MACE-MPA-0 (machine-learned potential) run on Ni2ScGe2 (space group I4/mmm) finished: E_form = -0.59 eV/atom
GGA-PBEsol run on CsHSe (space group P21/m) finished: E_form = -0.72 eV/atom [experimental value: CsHSe (Pm-3m): formation enthalpy -36.7 kcal/mol (298 K)]
HSE run on NbRu5 (space group P-62m) finished: C33 = 588.3 GPa, C44 = 169.8 GPa, Poisson's ratio (Hill) = 0.277, longitudinal acoustic velocity (polycrystalline average) = 6.711 km s⁻¹, polycrystalline transverse sound velocity = 3.725 km s⁻¹, θD from the mean sound velocity = 513.5 K
GGA-PBEsol run on Mg3CuZn2 (space group P4/mmm) finished: volume per atom = 16.5 Å3/atom
r²SCAN+SOC run on NbZr5C6 (space group P-3m1) finished: E_form = -1.01 eV/atom
r²SCAN run on AgInSn2 (space group Pmm2) finished: computed energy gap = 0.00 eV
GGA-PBEsol run on YRhC2 (space group Amm2) (remark: doubtful) finished: average Fermi velocity = 3.534 10⁵ m/s
PET-OMat-S (machine-learned potential) run on Ga3In2Bi5 (space group I-4m2), +0.8% biaxial strain in the (100) plane finished: energy relative to the unstrained structure = 0.855 meV per atom, mean in-plane stress σ∥ (positive = tensile) = 0.466 GPa